Computed values

DFT-r2SCAN gives cubic CoSi2 in Fm-3m, #225 (fluorite-type structure, under a constant hydrostatic pressure of 8 GPa, in tension along [111], other stresses relaxed, stress and strain counted from the hydrostatic state) (remark: not checked against measurements; approximate; only a few wavevectors were tested) a σ_true at first loss of stability (by phonon softening) of 37.7 GPa and an engineering strain at which the crystal first becomes unstable in tension of 23.3 %.